{"formula": "Al2SiO5/GaN(0001) interface", "case": "mean line of the regular Si atoms inside the amorphous Al2SiO5 in a stack", "xc": "HSE06 ΔSCF", "remark": "one small model of the interface", "energy separation between the Si 2p core level and the GaN VBM, after calibration to one experimental XPS peak [eV]": 100.52}
{"formula": "SiO2 on Si(001) under 1.5% biaxial tension", "case": "mean line of the regular Si atoms inside the Si in a stack", "xc": "r2SCAN ΔSCF on HSE06 geometries", "remark": "one small model of the interface", "BE(Si 2p) from the valence-band edge EV of Si after calibration against a single measured line [eV]": 99.43}
{"formula": "SiO2/Si0.75Ge0.25(110) strained to Si", "case": "mean line of the regular Si atoms inside the amorphous SiO2 in a stack", "xc": "HSE06 ΔSCF", "remark": "one small model of the interface; includes this model's interface dipole", "energy separation between the Si 2p core level and the Si0.75Ge0.25 VBM, after calibration to one experimental XPS peak [eV]": 103.31}
{"formula": "amorphous SiO2 sandwiched between W(110) electrodes with 1.8 additional O atoms/nm²", "case": "Si atom (bonded to 4 O at 1.60 to 1.65 Å; 3.3 Å into the amorphous SiO2 from the electrode's outer plane) in a stack", "xc": "LAK ΔSCF on r2SCAN geometries", "remark": "atoms' shifts narrowly missed their lab check; one small model of the interface; the stack has a lower, rebuilt form; the oxide's binding energies are probably too high", "Si 2p BE (vs. EF, calibrated to one measured line) [eV]": 103.27}
{"formula": "HfO2/SiO2 on a (001)-oriented silicon substrate", "case": "mean line of the regular Si atoms inside the amorphous SiO2 on the channel's upper face in a stack", "xc": "PBEsol ΔSCF on HSE06 geometries", "remark": "one small model of the interface; includes this model's interface dipole", "BE(Si 2p) from the valence-band edge EV of Si after calibration against a single measured line [eV]": 103.04}